Computed values

According to HSE06, a hafnium-on-strontium substitution in cubic perovskite TiSrO3 (remark: further charges may be stable; The perfect crystal gains by a distortion that a defect or a carrier set off in another calculation, so it is probably unstable at 0 K, and these numbers are for the undistorted form) has a (1+/2+) charge transition level above the VBM of 3.34 eV, a (1+/2+) charge transition level below the CBM of 0.00 eV, a (0/1+) charge transition level above the VBM of 3.34 eV and a (0/1+) charge transition level below the CBM of 0.00 eV. According to HSE06, antisite gallium on the sulfur sublattice in chalcopyrite GaCuS2 (space group #122) has a (0/1+) charge transition level above the VBM of 0.89 eV, a (0/1+) charge transition level below the CBM of 1.26 eV, a (1-/0) charge transition level above the VBM of 1.56 eV and a (1-/0) charge transition level below the CBM of 0.59 eV. At the HSE06 level, N on O's site in Hf7ZrO16 (space group P1) (site 1a at 0.68 0.43 0.3) (remark: further charges may be stable) shows a (1-/3+) charge transition level above the VBM of 1.72 eV and a (1-/3+) charge transition level below the CBM of 4.18 eV. According to HSE06, a magnesium interstitial in trigonal Mg5BaAs4 (space group #164) (remark: further charges may be stable) has a (1+/2+) charge transition level above the VBM of 1.32 eV, a (1+/2+) charge transition level below the CBM of 0.06 eV, a (0/1+) charge transition level above the VBM of 1.37 eV and a (0/1+) charge transition level below the CBM of 0.02 eV.